Simulation summary

Q: What does PBEsol give for NaHgSb [P63/mmc] (remark: doubtful)?
A: The elastic constant C44 is 6.33 GPa, the Hill-averaged Poisson ratio is 0.293, the polycrystalline longitudinal elastic wave velocity v_l is 2.589 km/s, the polycrystalline transverse sound velocity is 1.399 km/s and the θ_D from elastic constants is 152.2 K.